Within SevenNet-0+D3(BJ) (machine-learned potential), C<sub>6</sub>H<sub>18</sub>B<sub>3</sub>Cl<sub>6</sub>N<sub>3</sub>Pb<sub>3</sub> [R3c, rhombohedral] is found to have a K<sub>0</sub> of 14 GPa.

Within LDA, chromous bromide [Cmc2<sub>1</sub>, orthorhombic] (remark: not the ground state) is found to have a magnetization M of 1.3 μB per atom.